Calculated properties

Compound, System, Theory, Remark, Quadrupole coupling C_Q of ¹¹⁵In [MHz], Field-gradient asymmetry η
amorphous InGaZnO4 (a-InGaZnO4), "In atom (bonded to 5 O; 2.11 Å from the defect) at an O vacancy (charge +2; the missing O was bonded to 2 In and 1 Zn; nearest metals In at 2.0 Å, In at 2.1 Å, Zn at 2.8 Å, Zn at 3.5 Å and Ga at 3.6 Å)", DFT-r2SCAN, "such values missed their lab check, which had only other elements; a learned potential made the glass; includes a lasting rearrangement of the glass", 266, 0.43